cesium aluminum telluride (CsAlTe2) (I4/mcm) by vdW-DF3-opt2 => hole mass (harmonic mean over directions) 0.564 m_e
K3AgH4 (Imm2) by EV93 (remark: doubtful) => hole mass (harmonic mean over directions) 1.763 m_e
SiCO4 (P1) by DFT-PBEsol (remark: doubtful) => hole mass (harmonic mean over directions) 3.986 m_e
Rb2NaRhBr6 (P-3m1) by DFT (r2SCAN) => hole mass (harmonic mean over directions) 3.347 m_e
Sn2ZrF8 (C2/m) by r2SCAN-L => hole mass (harmonic mean over directions) 1.221 m_e
magnesium cadmium mercury sulfide (Mg2Cd2HgS5) (Cm) by PBEsol+D3(BJ) => hole mass (harmonic mean over directions) 0.434 m_e
strontium tin lead oxide (Sr8SnPbO12) (R-3) by DFT (r2SCAN) (remark: doubtful) => hole mass (harmonic mean over directions) 2.667 m_e
In2MgSeSTe2 (P1) by DFT-PBEsol (remark: doubtful) => hole mass (harmonic mean over directions) 0.240 m_e